Q: What does r²SCAN+rVV10 with HSE06 band edges give for the cubic LaPd3(100)/cubic GaP(110) contact (remark: this method failed a lab check: a barrier's change between two metals on one substrate)?
A: The electron barrier is 1.40 eV and the hole barrier is 0.811 eV.

Task: estimate the r²SCAN result for Sn3Zn4CdHg3PbO16 (P1) (ISPIN = 1).
Answer: density 8.04 g/cm³ and cohesive energy 3.66 eV/atom

Q: What does HSE06+SOC give for the interface of Ge1−xSnx (x = 0.0625) with Si1−xGex (x = 0.5), (001) orientation, at the in-plane lattice constant of Si0.5Ge0.5?
A: The electron barrier from the first layer into the second is -0.166 eV, the hole barrier from the first layer into the second is 0.656 eV, the theoretical first layer's gap is 0.479 eV and the theoretical second layer's gap is 0.968 eV.

Q: What does r²SCAN+rVV10 with HSE06 band edges give for hexagonal Si3N4(10-10) on cubic AlAs(110)?
A: The valence offset (film less substrate) is -0.736 eV and the conduction offset (film less substrate) is 3.07 eV.

Q: What does r²SCAN+rVV10 with HSE06 band edges give for cubic SrS(100) on cubic InAs(100)?
A: The valence offset (film less substrate) is -1.84 eV and the conduction offset (film less substrate) is 1.29 eV.

Q: What does r²SCAN+rVV10 with HSE06 band edges give for orthorhombic Sr2Ta2O7(010) on tetragonal CuAlS2(101)?
A: The valence offset (film less substrate) is -2.35 eV and the conduction offset (film less substrate) is -1.13 eV.

Q: What does r²SCAN give for Mg11Cu2S12 (R-3m)?
A: The density is 3.01 g/cm³, the energy above competing phases is 14 meV/atom and the cohesive energy is 3.97 eV/atom.

Q: What does r²SCAN+rVV10 with HSE06 band edges give for cubic LiCl(100) on cubic CdTe(110)?
A: The valence offset (film less substrate) is -2.72 eV and the conduction offset (film less substrate) is 3.88 eV.

Q: What does r²SCAN+rVV10 with HSE06 band edges give for the cubic Mo(100)/cubic MgO(100) contact (remark: this method failed a lab check: a barrier's change between two metals on one substrate)?
A: The electron barrier is 2.46 eV and the hole barrier is 4.24 eV.

Q: What does r²SCAN+rVV10 with HSE06 band edges give for Fm-3m Ar(111) on Fm-3m CaTe(100)?
A: The valence offset (film less substrate) is -6.33 eV and the conduction offset (film less substrate) is 2.06 eV.

Task: estimate the r²SCAN+rVV10 result for a hexagonal AlN(0001)B/hexagonal ZnO(0001)A junction, lattice match 3.
Answer: work of separation 4.74 J/m², shortest distance across 1.81 Å and interface dipole 0.0554 eV

Task: estimate the a dielectric-dependent hybrid+SOC result for Y0.5Bi0.5InO3/KTa0.75Sb0.25O3 on KTa0.75Sb0.25O3(001).
Answer: hole barrier from the first layer into the second 1.20 eV, theoretical first layer's gap 4.19 eV and theoretical second layer's gap 4.12 eV

Q: What does r²SCAN+rVV10 with HSE06 band edges give for the cubic Pt(111)/cubic RbI(110) contact, lattice match 4 (remark: this method failed a lab check: a barrier's change between two metals on one substrate)?
A: The electron barrier is 2.35 eV and the hole barrier is 2.26 eV.

Task: estimate the r²SCAN result for AlBiGe6O16 (Pmmn).
Answer: density 6.58 g/cm³ and cohesive energy 4.92 eV/atom

Q: What does r²SCAN+rVV10 give for a tetragonal CaMoO4(001)/tetragonal ZnP2(001) junction?
A: The work of separation is 0.616 J/m², the shortest distance across is 2.11 Å and the interface dipole is -0.525 eV.

Q: What does r²SCAN give for the (201) surface of Ti2Ir5Ga (P4/mmm)?
A: The work function is 5.04 eV.

Q: What does r²SCAN+rVV10 with HSE06 band edges give for hexagonal BaTiSi3O9(0001) on tetragonal CdSnP2(101)?
A: The valence offset (film less substrate) is -2.66 eV and the conduction offset (film less substrate) is 1.21 eV.

Q: What does r²SCAN+rVV10 give for a cubic GaP(110)/monoclinic Te2O5(001) junction?
A: The work of separation is 1.05 J/m², the shortest distance across is 1.92 Å and the interface dipole is 0.160 eV.

Task: estimate the an estimate of the branch point (r²SCAN) result for MgZnIn2N2S2 (Pca21).
Answer: height of the branch point above the valence-band top 1.53 eV

Task: estimate the r²SCAN result for Pt2Si/SiGe(100).
Answer: interface energy 0.377 J/m²

Q: What does r²SCAN+rVV10 give for an orthorhombic MgNb2O6(100)/tetragonal CuBS2(103) junction?
A: The work of separation is 0.975 J/m², the shortest distance across is 1.89 Å and the interface dipole is -1.89 eV.

Q: What does r²SCAN+rVV10 give for an orthorhombic CaAg(010)/cubic BP(110) junction?
A: The shortest distance across is 2.67 Å and the interface dipole is -2.33 eV.

Task: estimate the r²SCAN+rVV10 result for F-43m BeSe(110) on Pnnm OsP2(010).
Answer: work of separation 1.59 J/m², shortest distance across 2.15 Å and interface dipole 0.109 eV

Q: What does HSE06+SOC give for Al0.6875Ga0.3125N/AlN on Al0.5Ga0.5N(10−10)?
A: The electron barrier from the first layer into the second is 0.465 eV, the theoretical first layer's gap is 4.64 eV and the theoretical second layer's gap is 5.47 eV.

Task: estimate the a dielectric-dependent hybrid+SOC result for the interface of NaSbO3 with NaNbO3, (001) orientation, at the in-plane lattice constant of NdGaO3.
Answer: hole barrier from the first layer into the second -0.665 eV, theoretical first layer's gap 3.60 eV and theoretical second layer's gap 3.54 eV

Task: estimate the r²SCAN result for Ni3Mo2P (R-3m) (remark: the magnetic order is undecided).
Answer: net moment 0.24 μB per atom

Task: estimate the HSE06 with spin-orbit coupling where it matters, at 300 K result for Hg4InGa7O16 (R-3m) (carriers: electrons).
Answer: density-of-states mass of the electrons in HSE06 0.21 mₑ

Task: estimate the r²SCAN+rVV10 with HSE06 band edges result for the cubic LaPb3(111)/hexagonal K3Sb(10-10) contact, lattice match 2 (remark: this method failed a lab check: a barrier's change between two metals on one substrate).
Answer: electron barrier 0.171 eV and hole barrier 0.697 eV

Task: estimate the r²SCAN+rVV10 with HSE06 band edges result for cubic NaCl(100) on cubic CdTe(110).
Answer: valence offset (film less substrate) -2.16 eV and conduction offset (film less substrate) 3.23 eV

Q: What does r²SCAN+rVV10 give for the Ce(001)/ThO2(111) (fluorite structure) interface?
A: The spacing is 2.30 Å.

Task: estimate the r²SCAN+rVV10 with HSE06 band edges result for MoO3 on BiOBr (remark: this method failed a lab check: barrier for holes).
Answer: hole barrier from the lower sheet into the upper 1.74 eV

Q: What does an optimally tuned hybrid with spin-orbit coupling give for Zn2BeP2 (I4_1/amd)?
A: The theoretical band gap is 1.51 eV.